First-principles data

According to DD-PBE0 on HSE06 geometries, a Bi dopant on a Sn site in cassiterite (SnO$_2$) (charge 0, spin 1/2, about D2h symmetry, nucleus: Bi with 6 O at 2.16 to 2.18 Å, part of the defect and with the most spin) (remark: the isotropic part lacks core polarization) has a ²⁰⁹Bi isotropic hyperfine coupling constant A$_{iso}$ of 29934 MHz and an anisotropic ²⁰⁹Bi hyperfine constant b (A∥ = a + 2b) of -7.60 MHz.

According to DD-PBE0 on HSE06 geometries, a complex of substitutional Bi and substitutional P in Ge (at the measured lattice, charge +1, spin 1/2, about Cs symmetry, nucleus: Bi with 3 Ge at 2.70 Å and 1 P at 2.76 Å, part of the defect, 2.76 Å from the atom with the most spin) (remark: this charge is never the stable one; the isotropic part lacks core polarization) has a ²⁰⁹Bi isotropic hyperfine coupling constant A$_{iso}$ of 5902 MHz and an anisotropic ²⁰⁹Bi hyperfine constant b (A∥ = a + 2b) of 79.8 MHz.